Calculated properties

Crystal	System	Functional	Remark	Result
c-In₂O₃	nearest-neighbor V_In–V_O pair, 6-fold O-coordinated In site, mean distance 2.19 Å, total magnetic moment 1 μB for q = 0 and 0 μB for q = -1	DD-r²SCAN	one charge is never the lowest (negative U); the host also self-traps holes; such values missed their lab check	vertical optical emission energy, defect to valence band, charge -1 before capture 0.84 eV; optical ionization energy (vertical) for hole detrapping from charge 0 3.24 eV
α-cristobalite SiO2(101) with 4.9 single silanols per nm²	band of the O-H stretch of hydrogen-bonded OH bonded to Al and Si (one mode per cell) at the reacting site after the step Al-O-H* + HfCl4 → Al-O-HfCl3* + HCl (earlier: AlMe3 monomer binds at O-H and loses Me as CH4, then H2O replaces the grafted group's Me with OH, releasing CH4 (twice)), 1.6 nm² cell	rev-vdW-DF2	not checked against measurements; the product may have lower forms	IR intensity per cell with the field normal to the surface 260 km/mol